Simulation summary

* Fe8CrMnB4Si2 (I4/m, tetragonal): PBE (remark: doubtful: it includes the strain energy of another functional's geometry) energy of mixing from MnFe4B2Si and CrFe4B2Si in the I4/mcm structure 2.357 meV/atom